First-principles data

At the SevenNet-l3i5 (machine-learned potential) level, rhombohedral NbO12P6 in R-3 shows a C11 of -0.84 GPa, a C12 of 1.14 GPa, a C13 of -0.21 GPa, a C33 of 5.37 GPa and a C44 of 0.43 GPa.
At the r2SCAN meta-GGA level, tetragonal FeV in P4/mmm (remark: doubtful: the cell is unstable against strain in DFT) shows a C11 of 373.3 GPa, a C12 of 49.08 GPa, a C13 of 90.47 GPa, a C33 of 294.4 GPa and a C44 of 61.90 GPa.
According to PET-MAD-S 1.6 (machine-learned potential), rhombohedral Al2CHf2 in R-3m (remark: doubtful: the cell is unstable against strain in DFT) has a C11 of 213.9 GPa, a C12 of 36.67 GPa, a C13 of 39.74 GPa, a C33 of 269.9 GPa and a C44 of -128.3 GPa.
At the MACE-MPA-0+D3(BJ) (machine-learned potential) level, LaAgSeTe in R-3m shows a C11 of 69.84 GPa, a C12 of 49.70 GPa, a C13 of 35.62 GPa, a C33 of 60.53 GPa and a C44 of -96.47 GPa.
According to MACE-MPA-0 (machine-learned potential), rhombohedral InLaS2 in R-3m has a C11 of 61.16 GPa, a C12 of 18.27 GPa, a C13 of 34.18 GPa, a C33 of 156.4 GPa and a C44 of -5.68 GPa.
According to r2SCAN meta-GGA, cubic NbPt2 in Fd-3m (remark: doubtful: two programs disagree under PBEsol) has a C11 of 373.9 GPa, a Poisson's ratio (Voigt–Reuss–Hill average) of 0.298 and a longitudinal sound velocity vl (polycrystalline) of 5.108 km/s.
According to r2SCAN+D3(BJ), rhombohedral Bi2O4Sr in R-3m has a C11 of 123.5 GPa, a C12 of 102.3 GPa, a C13 of 22.45 GPa, a C33 of 51.64 GPa and a C44 of -3.01 GPa.
At the MACE-MPA-0 (machine-learned potential) level, rhombohedral O2PbV in R-3m (remark: doubtful: the cell is unstable against strain in DFT) shows a C11 of 193.2 GPa, a C12 of 153.1 GPa, a C13 of 8.15 GPa, a C33 of 151.1 GPa and a C44 of -8.43 GPa.
At the PET-OMat-S (machine-learned potential) level, In in Im-3m shows a C11 of 43.31 GPa, a C12 of 35.21 GPa and a C44 of -0.10 GPa.
At the SevenNet-l3i5 (machine-learned potential) level, rhombohedral KLuO2 in R-3m (remark: doubtful: the cell is unstable against strain in DFT) shows a C11 of 172.7 GPa, a C12 of 53.05 GPa, a C13 of 22.28 GPa, a C33 of 245.7 GPa and a C44 of -24.89 GPa.
According to EAM (force field), trigonal Al3Au2 in P-3m1 has a C11 of 53.16 GPa, a C12 of 94.32 GPa, a C13 of 61.29 GPa, a C33 of 144.1 GPa and a C44 of -4.58 GPa.
At the rVV10 level, CdSn3O4 in I4mm (remark: doubtful: the cell is unstable against strain in DFT) shows a C11 of 133.3 GPa, a C12 of -0.22 GPa, a C13 of 11.55 GPa, a C33 of 39.09 GPa and a C44 of -34.69 GPa.